Simulation summary

| Crystal | Theory | Remark | Result |
|---|---|---|---|
| Mg/Au(100), single adatom at a close-packed step | transition-state theory on r²SCAN+rVV10 | this method missed its lab check on barriers | terrace site-to-site jump frequency per path at 25 °C 6.7 s⁻¹; terrace site-to-site jump frequency per path at 100 °C 1700 s⁻¹; terrace site-to-site jump frequency per path at 250 °C 930000 s⁻¹; terrace site-to-site jump frequency per path at 400 °C 3.1e+07 s⁻¹ |
| a single Nb adatom at an A step (with a square microfacet) of Pt(111) | transition-state theory on RPBE with PBEsol's prefactor | the same calculation in r2SCAN+rVV10 missed its lab check on barriers; the adatom is metastable, as it's lower once it enters or rearranges the surface | terrace site-to-site jump frequency per path at 25 °C 4.1e+10 s⁻¹; terrace site-to-site jump frequency per path at 100 °C 1e+11 s⁻¹ |
| single Rh adatom at a type-A step edge (square microfacet) of Ag(111) | transition-state theory on r²SCAN+rVV10 | this method missed its lab check on barriers; the adatom is metastable, as it's lower once it enters or rearranges the surface | terrace site-to-site jump frequency per path at 25 °C 5.1e+10 s⁻¹ |
| single Mn adatom at a type-A step edge (square microfacet) of Cu(111) | transition-state theory on RPBE with r²SCAN+rVV10's prefactor | the same calculation in r2SCAN+rVV10 missed its lab check on barriers; only a scale, as the barrier is under 3 kT | terrace site-to-site jump frequency per path at 25 °C 4.9e+11 s⁻¹; terrace site-to-site jump frequency per path at 100 °C 6.2e+11 s⁻¹; terrace site-to-site jump frequency per path at 250 °C 8.1e+11 s⁻¹; terrace site-to-site jump frequency per path at 400 °C 9.4e+11 s⁻¹ |